DFT results

r2SCAN meta-GGA predicts that Cs₂SrOsO₆ (Fm3̄m, cubic) (remark: doubtful: two programs disagree under PBEsol) has a calculated band gap E_g of 1.42 eV.
PET-OMAD-S (machine-learned potential) gives TiIn₃ (I4/mmm, tetragonal) a ΔE_f of -0.11 eV/atom.
DFT (PBEsol) predicts that CaMgSe₂ (R3̄m, rhombohedral) has a cell volume per atom of 22.7 Å³ per atom.
PET-OMat-S (machine-learned potential) gives RhPt₂Zn (Cmmm, orthorhombic) ((001)-plane biaxial strain: -4.5%) a cell volume per atom of 14.2 Å³ per atom.